Calculated properties

- niobium(IV) bromide (C2/m, no. 12): PBE+D3(BJ) average Br nearest-neighbor distance 2.553 angstrom
- Cs2LiSbI5Br (Pm): PBE average Br nearest-neighbor distance 2.601 angstrom, average I nearest-neighbor distance 2.989 angstrom
- YTaBr5Cl3 (P1, no. 1): PBE+D3(BJ) average Br nearest-neighbor distance 2.590 angstrom
- YTaBr7Cl (P1): PBE+D3(BJ) average Br nearest-neighbor distance 2.562 angstrom